First-principles data

With DFT-LDA, we obtain for CuGaS2 in P3m1 (-1% biaxial strain in the (10-10) plane) a computed energy band gap of 0.00 eV. In experiments on unstrained CuGaS2 (phase not stated), the band gap is 2.5 eV (single crystal, approximate).

With HSE03, we obtain for ZrVO4 in Pmc21 (no spin) a computed energy band gap of 0.00 eV.